Simulation summary

HfNb3C4 [Pm-3m], interstitial Si by r2SCAN meta-GGA (remark: sensitive to the k-mesh) → binding energy Eb of one inserted Si atom -5.78 eV
Lu2ZrO5 [Cmcm], Si at an interstitial site by r2SCAN meta-GGA → binding energy Eb of one inserted Si atom -3.25 eV, relaxation volume of one Si interstitial 6.3 Å^3, net spin moment change of the simulation cell after inserting one silicon atom 0.00 Bohr magnetons
Zr6ON [R32], interstitial Si by r2SCAN meta-GGA → binding energy Eb of one inserted Si atom -0.50 eV, relaxation volume of one Si interstitial 17.3 Å^3, net spin moment change of the simulation cell after inserting one silicon atom 0.00 Bohr magnetons
Y3AlN [Pm-3m], Si at an interstitial site by r2SCAN meta-GGA (remark: with the framework broken) → binding energy Eb of one inserted Si atom -0.96 eV
HfZr5N4 [C2/m], interstitial Si by r2SCAN meta-GGA → binding energy Eb of one inserted Si atom -0.64 eV, relaxation volume of one Si interstitial 17.0 Å^3, net spin moment change of the simulation cell after inserting one silicon atom 0.00 Bohr magnetons
ZnTi6N4 [Cmcm], Si at an interstitial site by r2SCAN meta-GGA (remark: with one Zn atom pushed out of its site, with the framework broken) → binding energy Eb of one inserted Si atom -4.00 eV
Fe2CoSn [F-43m], interstitial Si by r2SCAN meta-GGA (remark: with the framework broken) → binding energy Eb of one inserted Si atom -3.55 eV
Ca4Pd3Cu [Pmm2], Si at an interstitial site by r2SCAN meta-GGA (remark: with one Pd atom pushed out of its site, with the framework broken) → binding energy Eb of one inserted Si atom 0.02 eV
Ba2NiUO6 [Fm-3m], Si at an interstitial site by r²SCAN+U → binding energy Eb of one inserted Si atom 0.95 eV, relaxation volume of one Si interstitial 30.4 Å^3, net spin moment change of the simulation cell after inserting one silicon atom 2 Bohr magnetons
HgCd4Te5 [R3m], Si at an interstitial site by r²SCAN+rVV10 (remark: for that concentration alone, with the framework broken) → binding energy Eb of one inserted Si atom -1.96 eV
EuNiIn5 [P4/mmm], Si at an interstitial site by r2SCAN meta-GGA (remark: with the framework broken) → binding energy Eb of one inserted Si atom -0.85 eV
Ir3Si2 [P-3m1], Si interstitial by r2SCAN meta-GGA (remark: sensitive to the k-mesh) → binding energy Eb of one inserted Si atom -0.27 eV
HfAs2 [Pnma], Si at an interstitial site by r2SCAN meta-GGA (remark: with a doubt in its output) → binding energy Eb of one inserted Si atom -4.01 eV
Ti3Ni7 [C2/m], Si at an interstitial site by r2SCAN meta-GGA (remark: with the framework broken) → binding energy Eb of one inserted Si atom -0.89 eV
Hg2ZnSe3 [Cc], Si at an interstitial site by r²SCAN+rVV10 (remark: with the framework broken) → binding energy Eb of one inserted Si atom -1.84 eV
Sr7Nb6O21 [R-3], Si at an interstitial site by r2SCAN meta-GGA → binding energy Eb of one inserted Si atom -2.28 eV, relaxation volume of one Si interstitial 14.1 Å^3, net spin moment change of the simulation cell after inserting one silicon atom 0.00 Bohr magnetons